First-principles data

KCdPO4 in I-4 / MACE-MPA-0+D3(BJ) (machine-learned potential) / energy of formation: -2.17 eV per atom
Au₃BiS₄ in I-42m, tetragonal / r2SCAN+SOC / energy of formation: 0.07 eV per atom
LiAlSe2 in P-3m1 / r2SCAN+SOC (remark: doubtful: it includes the strain energy of another functional's geometry) / energy of formation: -1.19 eV per atom
LaHfNi in P4/nmm, tetragonal / PBEsol / energy of formation: -0.29 eV per atom
Zr₃S₂Se₂Te₂ in P3m1, trigonal / HSE06+D3(BJ) / energy of formation: -1.48 eV per atom
AcInSe₂ in R-3m, rhombohedral / r²SCAN / energy of formation: -1.54 eV per atom
TaSi₃CGe₃ in R3m, rhombohedral / r2SCAN-L (remark: doubtful: it includes the strain energy of another functional's geometry) / energy of formation: 0.22 eV per atom
LiCd₂InSe₂S₂ in Fmm2, orthorhombic / r2SCAN+D3(BJ) (remark: doubtful: it includes the strain energy of another functional's geometry) / energy of formation: -0.95 eV per atom